Calculations on a chlorine-on-selenium substitution (site 3 of 7) in ordered In0.25Ga0.75Se0.875S0.125 (P3m1) (sublattice concentration 1/21) with DD-PBE0 (remark: doubtful) yield a total spin magnetic moment of the cell of 1 μ_B.

With PET-OMAD-S (machine-learned potential), we obtain for ordered ScTiSi0.5Ge0.5 (Imma) a transverse wave speed c_T in a polycrystalline solid of 3.504 km s⁻¹ and a Debye temperature Θ_D from the average sound velocity of 444.0 K.

With DFT (r2SCAN), we obtain for Mg6Se2STe3 (P31m) a theoretical density of 3.419 g/cm3, a mean nearest-neighbor separation of 2.579 Å, an a-axis lattice constant of 7.544 Å, a c-axis lattice parameter of 7.080 Å, an avg. distance from Se to its 4 NNs of 2.625 Å and an avg. distance from S to its 4 NNs of 2.506 Å.

Calculations on P substituting for S in LiTlSSe (C2) (1 in 10) with DFT (r2SCAN) yield a total spin magnetic moment of the cell of 1 μ_B and a largest on-site spin moment of 0.546 μ_B.

Calculations on Sn4Rh (Ccce) with DFT (r2SCAN) yield an a-axis lattice constant of 6.321 Å, a b lattice parameter of 11.75 Å, a c-axis lattice parameter of 6.274 Å, a theoretical density of 8.234 g/cm3, a mean nearest-neighbor separation of 2.752 Å and a shortest nearest-neighbor distance of 2.752 Å.

With DFT-PBEsol, we obtain for neutral interstitial hydrogen in BiMgO3 (R-3) (70-atom simulation cell, with respect to the elemental phases) an energy of formation of -1.04 eV.

Calculations on neutral interstitial hydrogen in ordered Hf0.5Ti0.5GeO4 (Imm2) (24-atom host supercell) with r²SCAN+D3(BJ)-ATM (remark: doubtful) yield a total spin magnetic moment of the cell of 0.286 μ_B and a largest on-site spin moment of 0.441 μ_B.

Calculations on ordered SrPb2O2Br0.5Cl1.5 (P1) with r²SCAN+rVV10 yield a theoretical density of 6.133 g/cm3, a mean nearest-neighbor separation of 2.477 Å, an a-axis lattice constant of 6.946 Å, a b lattice parameter of 7.014 Å, a c-axis lattice parameter of 7.809 Å and an avg. distance from Cl to its 2 NNs of 2.874 Å.

Calculations on a sulfur-on-oxygen substitution (6-fold site) in K3NO3 (I4cm) (sublattice concentration 1/12) with CAM-B3LYP (remark: doubtful) yield a theoretical width of the largest electronic gap close to E_F of 4.832 eV.

Calculations on CrMo2Nb3N6 (C2/m) with optB88-vdW (remark: not the ground state; doubtful) yield a density of states N(E) averaged over approximately E_F ± 0.4 eV of 0.463 states/eV per atom.

Calculations on UB2O6 (C2) with mBEEF yield a theoretical E_g (direct) of 2.655 eV.

Calculations on a phosphorus-on-tellurium substitution (next to 2 V and 1 Zr) in a sheet of VZr2S4Te2 (sublattice concentration 1/6) with hybrid DFT (HSE06) yield a density of states N(E) averaged over approximately E_F ± 0.4 eV of 0.079 states/eV per atom, a spin polarization near E_F of 20.33 %, a total spin magnetic moment of the cell of 2.792 μ_B and a largest on-site spin moment of 1.351 μ_B.

With DFT-PBEsol, we obtain for the Ga3Ni2Mn(110) surface (P4/mmm) (d_slab = 7.7 Å) a work function φ of 4.75 eV.

Calculations on the (100) surface of LaCuNiGe2 (P4/nmm) (8.4 Å film) with DFT (r2SCAN) yield a work function φ of 3.97 eV.

Calculations on Br substituting for S (3-fold site) in Ag2Cr2SiS6 (C2/m) (1 in 18) with PBEsol+DMFT (remark: not the ground state) yield a maximum long-time d-shell magnetic moment in the paramagnetic phase of 3.456 μ_B and a largest instantaneous d-shell magnetic moment of 3.634 μ_B.

Calculations on a free-standing 2D crystal of LaH2I (R-3m) (2-layer stack) with r²SCAN+D3(BJ) yield a m_h* (harmonic average over directions) of 2.090 m_0.

Calculations on the (10-10) surface of La3FeGa3Ge2 (P-62m) (12.3 Å film) with DFT (r2SCAN) (remark: doubtful) yield a density of states N(E) averaged over approximately E_F ± 0.2 eV of 0.247 states/eV per atom.

Calculations on a (010)-oriented slab of Al2BAs3 (~11 Å thick, indexed on the ordered crystal's axes) with r²SCAN+D3(BJ) yield an electron affinity (EA) of 4.04 eV.

Calculations on Se substituting for Te in MoCu3Te4 (P-43m) (1 in 16) with PET-MAD-S 1.6 (machine-learned potential) yield a ΔE_sub of -0.40 eV.

Calculations on the MnSc3C3(001) surface (Cmcm) (d_slab = 9.3 Å) with PET-OMat-S (machine-learned potential) yield a specific surface energy of 1.27 J m-2.

With DFT-PBEsol, we obtain for the ordered Ba0.5Ca0.5(100) surface (P4/nmm) (d_slab = 11.7 Å) a specific surface energy of 0.44 J m-2.

With DFT (r2SCAN), we obtain for a neutral Fe-on-V antisite in FeVO4 (I-4m2) (24-atom cell) a total spin magnetic moment of the cell of 3 μ_B and a largest on-site spin moment of 3.693 μ_B.

With DFT-PBEsol, we obtain for CdNa2SiSe4 (I-4) a theoretical width of the largest electronic gap close to E_F of 1.918 eV and a theoretical energy gap between occupied and unoccupied states of 1.918 eV.

With PBEsol+DMFT, we obtain for the (100) surface of MgNiO3 (Pnma) (10.2 Å film) a maximum long-time d-shell magnetic moment in the paramagnetic phase of 0.068 μ_B and a largest instantaneous d-shell magnetic moment of 1.237 μ_B.

Calculations on a neutral missing sulfur atom in ordered ZnS0.5Se0.25Te0.25 (Pmm2) (32-atom simulation cell, with respect to the elemental phases) with DFT-PBEsol yield an energy of formation of 3.62 eV.

With OFR2, we obtain for CdSb2 (P-3m1) (remark: doubtful) a Fermi-surface average of v_F of 8.039 10⁵ m/s.

With r²SCAN+rVV10, we obtain for a sulfur-on-oxygen substitution (next to 2 Si) in K2NiF4-type Ca2SiO4 (sublattice concentration 1/20) a ΔE_sub of 6.63 eV.

Calculations on IrCoZn6 (Pmm2) with DFT (r2SCAN) yield a V/N of 13.1 Å³/atom.

With DFT-PBEsol, we obtain for Bi2Sr3 (R-3c) a bulk elastic modulus of 24 GPa.

With r²SCAN+D3(BJ), we obtain for an antimony-on-selenium substitution (site 8 of 9) in MoNb4SSe9 (R3m) (Sb doping level: 3.7%) a density of states N(E) averaged over approximately E_F ± 0.4 eV of 0.405 states/eV per atom, a spin polarization near E_F of -22.45 % and a largest on-site spin moment of 0.611 μ_B.

With DFT (r2SCAN), we obtain for the (101) surface of Ba4Ga (I4/m) (11.6 Å film) a mean nearest-neighbor separation of 3.319 Å, a slab thickness between the outermost nuclei of 11.28 Å and a shortest nearest-neighbor distance of 3.254 Å.

With DFT-PBEsol, we obtain for the wurtzite InN(10-10) surface (P6_3mc) (d_slab = 6.1 Å) an electron affinity (EA) of 4.62 eV. Experimentally, InN (P63mc) has an electron affinity of 5.7 eV.